According to RPBE, the Fe7Mn2Si3(11-20) surface (space group P-3m1) (remark: on (11−20), next to Fe and Mn) has a DFT-RPBE N2 dissociation barrier relative to the adsorbed molecule of 1.34 eV, a DFT-RPBE N2 dissociation barrier starting from the gas-phase molecule of 0.80 eV and a RPBE transition-state energy for N2 dissociation of 0.80 eV.